1. Hf2 Pt3 Se5 Te5 (#1), neutral lithium interstitial, 30-atom host supercell: r2SCAN+D3(BJ) largest displacement magnitude among host-lattice atoms 0.049 Å